First-principles data

Task: estimate the hybrid DFT (HSE06) result for barium peroxide (space group Pnma, orthorhombic).
Answer: computed VBM–CBM gap 5.1 eV

Task: estimate the hybrid DFT (HSE06) result for CaZnSiO4·H2O (space group Cc).
Answer: computed VBM–CBM gap 5.6 eV

Q: What does hybrid DFT (HSE06) give for AgCl8Mg2Rb3 (space group P-3m1, trigonal)?
A: The computed VBM–CBM gap is 5.1 eV.

Q: What does DFT (r2SCAN) give for Cu3Rh2Zn3 (space group Pmmm, orthorhombic)?
A: The computed VBM–CBM gap is 0.0 eV.

Q: What does hybrid DFT (HSE06) give for Cr14S20V (space group C2/m, monoclinic)?
A: The computed VBM–CBM gap is 0.0 eV.

Q: What does r2SCAN+rVV10 give for AmAuBr6 (space group C2/m, monoclinic)?
A: The computed VBM–CBM gap is 0.4 eV.

Q: What does hybrid DFT (HSE06) give for As2Ni7Te (space group I4/mmm, tetragonal)?
A: The computed VBM–CBM gap is 0.0 eV.

Q: What does hybrid DFT (HSE06) give for KMo2N4Rb (space group I-4, tetragonal)?
A: The computed VBM–CBM gap is 0.0 eV.

Q: What does hybrid DFT (HSE06) give for La6O5S8Ti2 (space group P21/m, monoclinic)?
A: The computed VBM–CBM gap is 2.5 eV.

Task: estimate the DFT (r2SCAN) result for Al2Pd9Te (space group P4/mmm, tetragonal).
Answer: computed VBM–CBM gap 0.0 eV

Task: estimate the hybrid DFT (HSE06) result for zinc sulphide (space group P3m1, trigonal).
Answer: computed VBM–CBM gap 3.4 eV
Experiment gives ZnS (sphalerite, F-43m) a band gap of 3.6 eV.

Task: estimate the hybrid DFT (HSE06) result for SrGaTcO5 (space group C2/c).
Answer: computed VBM–CBM gap 1.3 eV

Q: What does hybrid DFT (HSE06) give for MnPd2O6 (space group P-31m)?
A: The computed VBM–CBM gap is 2.6 eV.

Task: estimate the hybrid DFT (HSE06) result for NaMg4Bi3 (space group R-3m).
Answer: computed VBM–CBM gap 0.5 eV

Q: What does hybrid DFT (HSE06) give for Cl9Hg2MnRb3 (space group P-3m1, trigonal)?
A: The computed VBM–CBM gap is 1.1 eV.

Task: estimate the DFT (r2SCAN) result for Ca2Pd3PtGe4 (space group P-4m2).
Answer: computed VBM–CBM gap 0.0 eV

Q: What does DFT (r2SCAN) give for AlBaSi (space group Pnma, orthorhombic)?
A: The computed VBM–CBM gap is 0.0 eV.

Q: What does DFT (r2SCAN) give for Ag2RuSc8 (space group C2/m, monoclinic)?
A: The computed VBM–CBM gap is 0.0 eV.

Q: What does hybrid DFT (HSE06) give for I4TlV (space group P-1, triclinic)?
A: The computed VBM–CBM gap is 0.9 eV.

Q: What does hybrid DFT (HSE06) give for aluminum monotelluride (space group R3m, rhombohedral)?
A: The computed VBM–CBM gap is 1.5 eV.

Q: What does DFT (r2SCAN) give for Ge2Ir2Sr (space group I4/mmm, tetragonal)?
A: The computed VBM–CBM gap is 0.0 eV.

Q: What does DFT (r2SCAN) give for Ag3Al4Ba2In (space group P-4m2, tetragonal)?
A: The computed VBM–CBM gap is 0.0 eV.

Task: estimate the r2SCAN+rVV10 result for C30H38O6 (space group P-1, triclinic).
Answer: computed VBM–CBM gap 2.0 eV

Task: estimate the DFT (r2SCAN) result for NbSc3 (space group Pmm2, orthorhombic).
Answer: computed VBM–CBM gap 0.0 eV

Task: estimate the hybrid DFT (HSE06) result for Fe4SnZr (space group F-43m, cubic).
Answer: computed VBM–CBM gap 0.0 eV

Q: What does DFT (r2SCAN) give for Ba3Cu2 (space group P4/mbm)?
A: The computed VBM–CBM gap is 0.0 eV.

Task: estimate the DFT (r2SCAN) result for PdCu6Zn2 (space group Immm).
Answer: computed VBM–CBM gap 0.0 eV

Task: estimate the hybrid DFT (HSE06) result for VO(HPO4)·4H2O (space group P-1, triclinic).
Answer: computed VBM–CBM gap 4.0 eV

Task: estimate the hybrid DFT (HSE06) result for Sc3AsS2 (space group P-3m1).
Answer: computed VBM–CBM gap 0.0 eV

Task: estimate the hybrid DFT (HSE06) result for Mn2Se4Sn (space group Pnma, orthorhombic).
Answer: computed VBM–CBM gap 1.3 eV

Q: What does hybrid DFT (HSE06) give for AgScSeS (space group R3m)?
A: The computed VBM–CBM gap is 1.9 eV.

Task: estimate the hybrid DFT (HSE06) result for CaAuScTe3 (space group P21/m).
Answer: computed VBM–CBM gap 0.5 eV